Simulation summary

Calculations on C₂SbH₆Cl (P2₁/m) with r2SCAN+rVV10 yield a magnetic moment per atom of 0.00 Bohr magnetons per atom.
With r2SCAN meta-GGA, we obtain for alpha-TaO(PO₄) a magnetic moment per atom of 0.00 Bohr magnetons per atom.
With r2SCAN meta-GGA, we obtain for CaLu2S4 (Pnma) a magnetic moment per atom of 0.00 Bohr magnetons per atom.
Calculations on double perovskite LiSr₂OsO₆ with r2SCAN meta-GGA yield a largest site-resolved magnetic moment of 0.44 Bohr magnetons, a net magnetization of 0.10 T, a modulus of the electron spin polarization P(E_F) of 99 % and an E(lowest non-FM order) − E(FM) of 15 meV per magnetic atom.
With r2SCAN meta-GGA, we obtain for Cl6 Cs2 In1 Y1 (Fm3̄m) a D_calc of 3.14 g cm⁻³, an energy above the convex hull of competing phases of 28 meV/atom and a cohesive energy per atom of 3.77 eV/atom.
With r2SCAN+rVV10, we obtain for K1 Rh1 Se2 (R3̄m) a D_calc of 5.54 g cm⁻³, an energy above the convex hull of competing phases of -61 meV/atom and a cohesive energy per atom of 3.91 eV/atom.
Calculations on Cs2 Te3 (Fmmm) with DFT (PBE) yield an enthalpy of formation of -0.70 eV/atom.
Calculations on Cs1 F2 Rb1 (R3̄m) with r2SCAN+rVV10 yield a D_calc of 4.44 g cm⁻³, an energy above the convex hull of competing phases of 5 meV/atom and a cohesive energy per atom of 3.76 eV/atom.
Calculations on Cr3 La5 O18 Tc3 (Cm) with r2SCAN meta-GGA yield an enthalpy of formation of -2.82 eV/atom.
Calculations on Cs2PoBr6 (Fm-3m) with DD-RSH-CAM with spin-orbit coupling yield a calculated DD-RSH-CAM direct–fundamental gap difference E_g,dir − E_g of 0.35 eV.
Calculations on Cr2 Cs1 F6 (Imma) with r2SCAN+U (remark: the magnetic order is undecided) yield a largest site-resolved magnetic moment of 3.08 Bohr magnetons, a net magnetization of 0.56 T and an E(lowest non-FM order) − E(FM) of 3 meV per magnetic atom.
Calculations on BaLa2O4 (Fd-3m) (no spin) with r2SCAN meta-GGA yield a G of 28 GPa and a modulus of elasticity of 76 GPa.
With r2SCAN meta-GGA, we obtain for CmFe₂AsN (Cmcm) a largest site-resolved magnetic moment of 6.51 Bohr magnetons, a net magnetization of 0.12 T, a modulus of the electron spin polarization P(E_F) of 34 % and an E(lowest non-FM order) − E(FM) of -119 meV per magnetic atom.
With the RPA on formation and cohesion (on r2SCAN's orbitals), we obtain for cubic BaF₂ a formation energy from exact exchange plus RPA correlation (EXX+RPA) of -4.13 eV/atom and a cohesive energy E_coh from ACFDT-RPA of 5.21 eV/atom. When it is measured, the formation enthalpy is -4.1703 eV/atom (298 K) and the cohesive energy is 5.297 eV per atom.
Calculations on Hf1 S3 Si1 (P2₁/m) with r2SCAN+rVV10 yield a D_calc of 4.76 g cm⁻³, an energy above the convex hull of competing phases of 123 meV/atom, a cohesive energy per atom of 5.33 eV/atom and a density of states at the Fermi level of 0.16 per eV per atom.
With HSE06 hybrid DFT, we obtain for Cd1 O4 Te1 (I4₁md) a calculated direct band gap of 1.20 eV.